Simulation summary

Within DFT-r2SCAN, monoclinic V6Pd3NiAg2 (#12) is found to have a bulk modulus B of 184 GPa.

tetragonal MnFe2Ni (#139) was studied in DFT-PBEsol (remark: doubtful), where its speed of sound (longitudinal, polycrystalline) equals 6.439 km/s, its polycrystalline shear wave velocity equals 3.784 km/s and its Debye characteristic temperature from elastic data equals 567.3 K.

Within r2SCAN+rVV10, Mn_Sc in hexagonal ScCu3Ga2 (#194) (1 in 6) (remark: doubtful: it includes the strain energy of another functional's geometry) is found to have a substitution energy E_sub of 1.6 eV.

monoclinic Ga2Te5 (#12) was studied in HSE06+D3(BJ) (remark: doubtful: it includes the strain energy of another functional's geometry), where its E_f equals -0.3 eV per atom.

cubic ScZrRh2(110) (#225) (4.6 Å film) was studied in DFT-PBEsol, where its specific surface energy equals 1.6 J m⁻².

Within DFT (LDA), Ti2CoNi3Al10 (Amm2) is found to have a density of electronic states g(E) within roughly 0.4 eV on either side of the Fermi level of 0.376 states/eV per atom.

orthorhombic FeMnNi3 (#44) was studied in DFT-r2SCAN (remark: doubtful: it relaxed to a cell whose proportions differ from the given one's by over 8%), where its calculated energy band gap equals 0.0 eV.

Within DFT-r2SCAN, orthorhombic VF3(001) (#62) (7.8 Å film) is found to have an electron work function of 6.5 eV.